Si(111), with one OH on each top Si atom, surface Si atom (bonded to O and 3 Si; 1.7 Å below the surface's top heavy atom; one of 9 alike)
functional: PBEsol ΔSCF on r2SCAN+rVV10 geometries
remark: an idealized termination
Si 2p3/2 core ionization energy (vacuum-level reference, calibrated using one measured peak): 104.43 eV
Si 2p3/2 core-level shift with respect to the substrate line: 0.68 eV